Within r2SCAN+rVV10, ZrO2:Sn (Pca2₁, Sn on 6.25% of cation sites) ((001) film at +2% biaxial strain, one quasi-random Zr30Sn2O64 cell, uniform polarization reversal through the tetragonal structure) (remark: not checked against measurements; the band's highest image may be no saddle; the tetragonal structure is no minimum here, so the path may pass by others) is found to have a switching barrier of 37.4 meV per formula unit. Within DFT-LDA, ZrO2:Ti (Pca2₁, Ti on 12.5% of cation sites) ((111) film at -2% biaxial strain, one quasi-random Zr28Ti4O64 cell, uniform polarization reversal with the polar and spacer layers swapping roles) (remark: not checked against measurements) is found to have a switching barrier of 34.2 meV per formula unit, an energy of the reversed state relative to the start, with the dopants left in place of -0.1 meV per formula unit and a spontaneous polarization (half the charge switched along c) of 63.4 μC/cm². polar orthorhombic (Pca21) Hf0.5Zr0.5O2 with Mg on 6.25% of the cation sites and compensating vacancies on 3.12% of the O sites ((111) film at 0% biaxial strain, one quasi-random Hf15Zr15Mg2O62 cell, uniform polarization reversal through the tetragonal structure) was studied in DFT (r2SCAN) (remark: not checked against measurements; the tetragonal structure is distorted), where its switching barrier equals 34.2 meV per formula unit, its energy of the reversed state relative to the start, with the dopants left in place equals 5.5 meV per formula unit and its spontaneous polarization (half the charge switched along c) equals 44.4 μC/cm². Within r2SCAN+rVV10, polar orthorhombic (Pca21) Hf0.75Zr0.25O2 with Gd on 12.5% of the cation sites and compensating vacancies on 3.12% of the O sites (stress-free, one quasi-random Hf21Zr7Gd4O62 cell, uniform polarization reversal through the tetragonal structure) (remark: not checked against measurements) is found to have a switching barrier of 39.9 meV per formula unit, an energy of the reversed state relative to the start, with the dopants left in place of 37.2 meV per formula unit and a spontaneous polarization (half the charge switched along c) of 36.7 μC/cm². polar orthorhombic (Pca21) Hf0.5Zr0.5O2 with Mg on 3.12% of the cation sites and compensating vacancies on 1.56% of the O sites ((001) film at +3% biaxial strain, one quasi-random Zr16Hf15MgO63 cell, lowest unconstrained path found for polarization reversal in 32 formula units) was studied in DFT-LDA (remark: not checked against measurements; the path passes a structure below both polar states; its saddle is one of uniform reversal), where its switching barrier equals 13.0 meV per formula unit. Within DFT (PBEsol), polar orthorhombic (Pca21) HfO2 with Gd on 6.25% of the cation sites and compensating vacancies on 1.56% of the O sites ((001) film at -2% biaxial strain, one quasi-random Hf30Gd2O63 cell, uniform polarization reversal with oxygen crossing the cation planes, through Pbcm) (remark: not checked against measurements) is found to have a switching barrier of 139.3 meV per formula unit, an energy of the reversed state relative to the start, with the dopants left in place of 2.8 meV per formula unit and a spontaneous polarization (half the charge switched along c) of 66.4 μC/cm². Within r2SCAN+rVV10, polar orthorhombic (Pca21) Hf0.5Zr0.5O2 with Sr on 6.25% of the cation sites and W on 6.25% of the cation sites (stress-free, one quasi-random Hf14Zr14Sr2W2O64 cell, uniform polarization reversal with oxygen crossing the cation planes, through Pbcm) (remark: not checked against measurements) is found to have a switching barrier of 126.9 meV per formula unit, an energy of the reversed state relative to the start, with the dopants left in place of 2.0 meV per formula unit and a spontaneous polarization (half the charge switched along c) of 68.1 μC/cm². Within DFT-LDA, wurtzite AlN with 16.7% Mg and 16.7% Hf on the cation sublattice ((0001) film at +3% biaxial strain, one quasi-random Al32Mg8Hf8N48 cell, lowest unconstrained path found for polarization reversal in 48 formula units) (remark: not checked against measurements) is found to have a switching barrier of 41.7 meV per formula unit. polar orthorhombic (Pca21) HfO2 with Tb on 6.25% of the cation sites and compensating vacancies on 1.56% of the O sites (stress-free, one quasi-random Hf30Tb2O63 cell, uniform polarization reversal through the tetragonal structure) was studied in DFT-LDA (remark: not checked against measurements; the tetragonal structure is distorted), where its switching barrier equals 61.4 meV per formula unit, its energy of the reversed state relative to the start, with the dopants left in place equals 19.2 meV per formula unit and its spontaneous polarization (half the charge switched along c) equals 51.7 μC/cm². Within DFT (r2SCAN), polar orthorhombic (Pca21) Hf0.5Zr0.5O2 with Sr on 3.12% of the cation sites and compensating vacancies on 1.56% of the O sites ((001) film at +1% biaxial strain, one quasi-random Zr16Hf15SrO63 cell, uniform polarization reversal with oxygen crossing the cation planes, through Pbcm) (remark: not checked against measurements) is found to have a switching barrier of 163.7 meV per formula unit, an energy of the reversed state relative to the start, with the dopants left in place of 0.8 meV per formula unit and a spontaneous polarization (half the charge switched along c) of 68.0 μC/cm². Within DFT (PBEsol), Hf0.5Zr0.5O2:(Sc,W) in the polar Pca2₁ phase, on 6.25% and 3.12% of cation sites respectively (stress-free, one quasi-random Zr15Hf14Sc2WO64 cell, uniform polarization reversal with the polar and spacer layers swapping roles) (remark: not checked against measurements; another path to the same state is lower) is found to have a switching barrier of 86.1 meV per formula unit. Within r2SCAN+rVV10, polar orthorhombic (Pca21) ZrO2 with Sc on 3.12% of the cation sites and Cl on 1.56% of the anion sites (stress-free, one quasi-random Zr31ScO63Cl cell, uniform polarization reversal with oxygen crossing the cation planes, through Pbcm) (remark: not checked against measurements) is found to have a switching barrier of 114.6 meV per formula unit, an energy of the reversed state relative to the start, with the dopants left in place of 0.0 meV per formula unit and a spontaneous polarization (half the charge switched along c) of 64.1 μC/cm². Within DFT (r2SCAN), polar orthorhombic (Pca21) Hf0.5Zr0.5O2 with Si on 3.12% of the cation sites and Ce on 3.12% of the cation sites (stress-free, one quasi-random Hf15Zr15SiCeO64 cell, lowest unconstrained path found for polarization reversal in 32 formula units) (remark: not checked against measurements) is found to have a switching barrier of 13.0 meV per formula unit. Within DFT-LDA, ZrO2 in the polar orthorhombic phase (space group Pca2_1, No. 29) with uncompensated V_O on 3.12% of O sites ((001) film at 0% biaxial strain, Zr32O62 cell, uniform polarization reversal with the polar and spacer layers swapping roles) (remark: not checked against measurements) is found to have a switching barrier of 45.4 meV per formula unit, an energy of the reversed state relative to the start, with the dopants left in place of 11.4 meV per formula unit and a spontaneous polarization (half the charge switched along c) of 57.9 μC/cm². Within DFT-LDA, HfO2:(Sc,H) in the polar Pca2₁ phase, 3.12% cation-site Sc and 1.56% anion-site H (stress-free, one quasi-random Hf31ScO63H cell, lowest unconstrained path found for polarization reversal in 32 formula units) (remark: not checked against measurements) is found to have a switching barrier of 58.0 meV per formula unit. wurtzite AlN with 16.7% Ca and 16.7% Zr on the cation sublattice ((0001) film at +2% biaxial strain, one quasi-random Al32Ca8Zr8N48 cell, lowest unconstrained path found for polarization reversal in 48 formula units) was studied in HSE06 on r2SCAN+rVV10 geometries (remark: not checked against measurements), where its switching barrier equals 37.3 meV per formula unit. polar orthorhombic (Pca21) ZrO2 with Be on 3.12% of the cation sites and compensating vacancies on 1.56% of the O sites ((001) film at -2% biaxial strain, one quasi-random Zr31BeO63 cell, uniform polarization reversal through the tetragonal structure) was studied in HSE06 on r2SCAN+rVV10 geometries (remark: not checked against measurements; the path passes a structure below both polar states), where its switching barrier equals 18.6 meV per formula unit. Within DFT (PBEsol), polar orthorhombic (Pca21) Hf0.5Zr0.5O2 with Ti on 12.5% of the cation sites ((001) film at 0% biaxial strain, one quasi-random Hf14Zr14Ti4O64 cell, uniform polarization reversal through the tetragonal structure) (remark: not checked against measurements; the tetragonal structure is distorted) is found to have a switching barrier of 50.1 meV per formula unit, an energy of the reversed state relative to the start, with the dopants left in place of 2.9 meV per formula unit and a spontaneous polarization (half the charge switched along c) of 54.3 μC/cm². Within HSE06 on r2SCAN+rVV10 geometries, In-substituted wurtzite GaN (8.33% cation-site substitution) ((0001) film at -2% biaxial strain, one quasi-random Ga44In4N48 cell, lowest unconstrained path found for polarization reversal in 48 formula units) (remark: not checked against measurements) is found to have a switching barrier of 118.9 meV per formula unit. Within DFT (r2SCAN), polar orthorhombic (Pca21) Hf0.5Zr0.5O2 with Al on 6.25% of the cation sites and W on 3.12% of the cation sites (stress-free, one quasi-random Zr15Hf14Al2WO64 cell, uniform polarization reversal through the tetragonal structure) (remark: not checked against measurements; the tetragonal structure is distorted) is found to have a switching barrier of 30.6 meV per formula unit, an energy of the reversed state relative to the start, with the dopants left in place of 13.1 meV per formula unit and a spontaneous polarization (half the charge switched along c) of 42.5 μC/cm². Within r2SCAN+rVV10, polar orthorhombic (Pca2_1) HfO2, Al on 12.5% of cation sites, Si on 6.25% of cation sites, compensating O vacancies on 3.12% of O sites (stress-free, one quasi-random Hf26Al4Si2O62 cell, lowest unconstrained path found for polarization reversal in 32 formula units) (remark: not checked against measurements; the saddle is unconfirmed; may be too low) is found to have a switching barrier of 37.6 meV per formula unit. Pca2₁ ZrO2 ((101) film at -1% biaxial strain, lowest unconstrained path found for polarization reversal in 32 formula units) was studied in DFT (PBEsol) (remark: not checked against measurements; its saddle is one of uniform reversal), where its switching barrier equals 44.7 meV per formula unit. Within DFT-LDA, wurtzite Al0.75Sc0.25N with Hf on 2.08% of the cation sites and C on 2.08% of the anion sites (stress-free, one quasi-random Al35Sc12HfCN47 cell, lowest unconstrained path found for polarization reversal in 48 formula units) (remark: not checked against measurements) is found to have a switching barrier of 66.5 meV per formula unit. Within HSE06 on r2SCAN+rVV10 geometries, ZrO2:(Sc,Mo) in the polar Pca2₁ phase, on 6.25% and 3.12% of cation sites respectively (stress-free, one quasi-random Zr29Sc2MoO64 cell, uniform polarization reversal with the polar and spacer layers swapping roles) (remark: not checked against measurements; the band's highest image may be no saddle; may be too low, as this method's own top may lie elsewhere; another path to the same state is lower) is found to have a switching barrier of 23.9 meV per formula unit. Cd-substituted wurtzite ZnO (8.33% cation-site substitution) ((0001) film at -1% biaxial strain, one quasi-random Zn44Cd4O48 cell, uniform polarization reversal through the layered hexagonal structure) was studied in r2SCAN+rVV10 (remark: not checked against measurements), where its switching barrier equals 288.1 meV per formula unit, its energy of the reversed state relative to the start, with the dopants left in place equals 0.0 meV per formula unit and its spontaneous polarization (half the charge switched along c) equals 87.9 μC/cm². Within DFT (PBEsol), HfO2:(Sr,Ta) in the polar Pca2₁ phase, on 6.25% and 12.5% of cation sites respectively (stress-free, one quasi-random Hf26Ta4Sr2O64 cell, uniform polarization reversal with oxygen crossing the cation planes, through Pbcm) (remark: not checked against measurements) is found to have a switching barrier of 148.2 meV per formula unit, an energy of the reversed state relative to the start, with the dopants left in place of -0.6 meV per formula unit and a spontaneous polarization (half the charge switched along c) of 72.3 μC/cm². Within DFT-LDA, Hf0.5Zr0.5O2:(Y,Ta) in the polar Pca2₁ phase, on 6.25% and 6.25% of cation sites respectively ((001) film at 0% biaxial strain, one quasi-random Hf14Zr14Y2Ta2O64 cell, uniform polarization reversal with the polar and spacer layers swapping roles) (remark: not checked against measurements) is found to have a switching barrier of 49.6 meV per formula unit, an energy of the reversed state relative to the start, with the dopants left in place of -2.3 meV per formula unit and a spontaneous polarization (half the charge switched along c) of 55.9 μC/cm². wurtzite ZnS with Mg on 33.3% of the cation sites (stress-free, one quasi-random Zn32Mg16S48 cell, uniform polarization reversal through the layered hexagonal structure) was studied in r2SCAN+rVV10 (remark: not checked against measurements), where its switching barrier equals 253.4 meV per formula unit and its energy of the reversed state relative to the start, with the dopants left in place equals 0.1 meV per formula unit. Within DFT (PBEsol), wurtzite AlN with In on 16.7% of the cation sites and Y on 16.7% of the cation sites (stress-free, one quasi-random Al32In8Y8N48 cell, lowest unconstrained path found for polarization reversal in 48 formula units) (remark: not checked against measurements) is found to have a switching barrier of 66.3 meV per formula unit. Within DFT (r2SCAN), wurtzite AlN with 8.33% Zn and 8.33% Zr on the cation sublattice ((0001) film at +2% biaxial strain, one quasi-random Al40Zn4Zr4N48 cell, lowest unconstrained path found for polarization reversal in 48 formula units) (remark: not checked against measurements) is found to have a switching barrier of 72.5 meV per formula unit. polar orthorhombic (Pca21) ZrO2 with Ga on 3.12% of the cation sites and V on 3.12% of the cation sites (stress-free, one quasi-random Zr30GaVO64 cell, uniform polarization reversal with the polar and spacer layers swapping roles) was studied in HSE06 on r2SCAN+rVV10 geometries (remark: not checked against measurements), where its switching barrier equals 18.1 meV per formula unit. Within HSE06 on r2SCAN+rVV10 geometries, polar orthorhombic (Pca21) Hf0.5Zr0.5O2 with Ba on 6.25% of the cation sites and Ta on 12.5% of the cation sites (stress-free, one quasi-random Hf13Zr13Ta4Ba2O64 cell, uniform polarization reversal through the tetragonal structure) (remark: not checked against measurements) is found to have a switching barrier of 33.4 meV per formula unit.